First-principles data

formula & case & method & remark & binding energy to a neighbouring Ti vacancy (positive if they attract) [eV] \\
\hline
Sn on Ti's site in amorphous Ti42C17N41 & mean over sites & PBEsol on r2SCAN geometries & not checked against measurements; a learned potential made the glass; some hops differ from the host atom's; sites were chosen for an easy hop of the host's atom & 0.71 \\